Computed values

crystal & space group & functional & longest Sb–X distance (X = first-shell neighbor) [Å] \\
\hline
In3As2Sb & Imm2 & DFT (PBE) & 2.862 \\